Within r²SCAN, MgZnAs2 in P212121 is found to have a computed band gap of 0.8 eV.